{"compound": "HfO6PbSrTi", "space_group": "No. 216", "method": "PBE", "formation energy [eV/atom]": -2.8}
{"compound": "AlBSb2", "space_group": "No. 160", "method": "LDA", "volume [Å³/atom]": 23}
{"compound": "Ca2F6Sr", "space_group": "No. 139", "system": "+1.5% uniaxial deformation along [100]", "method": "PBEsol", "energy relative to the unstrained cell [meV/atom]": 0.736, "uniaxial stress, positive in tension [GPa]": 1.335}
{"compound": "TiSiO4 (titanium orthosilicate)", "space_group": "No. 187", "method": "PBE", "remark": "doubtful", "electron effective mass [m_e]": 6.90}